parallel-stacked HfS₂ (top)/GaS (bottom) bilayer in the AbbA BcA configuration, sites lettered from the bottom, anions in capitals, strained to a common lattice by HSE06-D3(BJ) on r²SCAN+rVV10 geometries (remark: not checked against measurements) => electrostatic potential step (vacuum above minus below) -1.6 mV
SrAu₂Al₂ in No. 129, r2SCAN structure by r2SCAN => product ρλ of resistivity and mean free path (constant mean free path, along a) 10.9 ×10⁻¹⁶ Ω m², product ρλ of resistivity and mean free path (constant mean free path, along c) 32.9 ×10⁻¹⁶ Ω m², product ρλ of resistivity and mean free path (constant mean free path, from the conductivity's mean over directions) 14.0 ×10⁻¹⁶ Ω m²
clean W(110) surface, reaction Mo(C6H6)2 → C12H11Mo* + H* (by C-H scission) at a full inhibitor layer of bis(dimethylamino)dimethylsilane (bound by SiMe2(NMe2)2 → SiC4H12N* + C2H6N*; 1.3 per nm²), 1.48 nm² cell by optB88-vdW//r²SCAN+rVV10 (remark: not checked against measurements; the inhibitors move aside, over an unknown barrier) => activation barrier (from the adsorbed state) 1.25 eV
bond scission of adsorbed CH₃NH₂ that gives CH₂NH₂* and H* on cobalt (0001) by harmonic transition-state theory on optB88-vdW//rev-vdW-DF2 (remark: the same calculation in rev-vdW-DF2 missed its lab check on barriers) => log10 of the forward rate constant in s⁻¹ (200 °C) 3.0, log10 of the forward rate constant in s⁻¹ (300 °C) 4.6, log10 of the forward rate constant in s⁻¹ (400 °C) 5.8, log10 of the backward rate constant in s⁻¹ (300 °C, per site at unit coverages) 5.5, log10 of the reaction probability per collision from the gas (300 °C) -3.1
low-density amorphous InGaZnO₄ (5.24 g/cm³), Ga atom (with a share of the trapped electrons; neighbours O at 1.86, 1.89 and 1.97 Å; nearest metal Zn at 2.49 Å; 1.37 Å from the defect) at an O vacancy (charge 0; the missing O was bonded to 1 In, 1 Ga and 1 Zn; nearest metals Ga at 1.4 Å, Zn at 1.8 Å, In at 2.2 Å, Zn at 3.0 Å and In at 3.5 Å) by HSE06 on r²SCAN geometries (remark: such values missed their lab check; a learned potential made the glass) => quadrupole coupling C_Q of ⁷¹Ga -21.5 MHz, field-gradient asymmetry η 0.61
gas-phase reaction TeH(OEt) → Te + EtOH by transition-state theory on ωB97M(2)//PBE0-D3(BJ) (remark: not checked against measurements; the products need a change of spin) => log10 of the high-pressure rate constant in s⁻¹ (200 °C) -4.7, log10 of the high-pressure rate constant in s⁻¹ (300 °C) -1.6, log10 of the high-pressure rate constant in s⁻¹ (400 °C) 0.6
F_i defect in amorphous In-Ga-Zn oxide, cation ratio In:Ga:Zn = 5:1:3, at a site where it rests at charge -1 as a fluoride ion, with F bonded to In at 2.23 Å, Zn at 2.24 Å, In at 2.26 Å, Fermi level at the conduction band minimum, against ½F2 by HSE06 (relaxed in HSE06) (remark: a learned potential made the glass; not checked against measurements; one site in one model) => formation energy (charge -1) -2.86 eV
an adlayer of atomic O on Si-terminated TiSi(210) (axes b < c < a), 0.97 nm² cell by RPBE//rev-vdW-DF2 (remark: not checked against measurements; the surface itself rearranges; at best metastable in rev-vdW-DF2; lies above a mixture of thinner and denser layers in rev-vdW-DF2; may be far too high, as forms that rebuild the surface were set aside) => mean formation energy per adsorbate (17.4 per nm², against O2(g)) -3.14 eV
Sc-doped layered hexagonal GaN (25% of cation sites, layers held flat), clamped to the wurtzite phase's (0001) plane at +2% biaxial strain, one quasi-random Ga36Sc12N48 cell by r²SCAN+rVV10 => mean Bader charge of Ga 1.69 e, mean Bader charge of Sc 1.89 e, mean Bader charge of N -1.74 e
gaseous TaBr, name: tantalum monobromide by CCSD(T)//ωB97X-D3(BJ) (remark: not checked against measurements; includes a large, rough spin-orbit shift; a ground state's spin is unsure) => vertical ionization energy 7.51 eV, adiabatic ionization energy 7.45 eV
amorphous SiO2 with one OH group to six Si (modelled as Si36O75H6), reaction Si-O + H2O → Si-OH + H-O of one molecule with one Si-O bond, mean over 3 typical bonds by PBE0-D3(BJ) on r²SCAN+rVV10 geometries (remark: barely checked against measurements; the glass is a bond-switching model; probably about 0.2 eV too low, to judge by coupled cluster on molecules) => transition-state energy (relative to the free gas and the empty glass) 1.26 eV, activation barrier (from the molecule's lowest state beside the bond) 1.65 eV
bare (110) face of InP, O atom (bonded to C, and to In of the surface; accepting an H bond from O) of intact adsorbed acetylacetone (enol), coverage 0.68 per nm² by r²SCAN on r²SCAN+rVV10 geometries (remark: less sure, as electrons probably drifted into a level that the hole pulls down) => Bader charge of O (with the core hole, counting its charge) -0.76 e, adsorbate's gain of Bader electrons with the core hole (which overstates the charge transfer) 0.26